First-principles data

A surface Al atom (bonded to 3 O, and to Se of the adsorbate; 0.3 Å above the adsorbate-free surface's top heavy atom) beside intact adsorbed H2Se on bare alpha-Al2O3 (0001) (adsorbate coverage of 0.73 per nm²) was studied in HSE06 ΔSCF on r2SCAN+rVV10 geometries (remark: its lab check passed, but had no case like this; at best metastable, as a reacted form is lower), where its core-level Al 2p3/2 binding-energy shift (relative to the substrate's own line) equals -0.08 eV.